[PET-OMAD-S (machine-learned potential)] monoclinic GaAl5Sb6 (gallium aluminum antimonide) [Pm], sheared by +2.25% between the [010] and [100] axes: energy relative to the unstrained structure = 1.403 meV atom⁻¹, shear stress τ = 0.696 GPa
[GGA-PBEsol] rhombohedral ordered Sn0.3Si0.7 [R3m], under biaxial strain of -0.8% in the (0001) plane: energy relative to the unstrained structure = 1.557 meV atom⁻¹, mean in-plane normal stress in the tension-positive convention = -1.279 GPa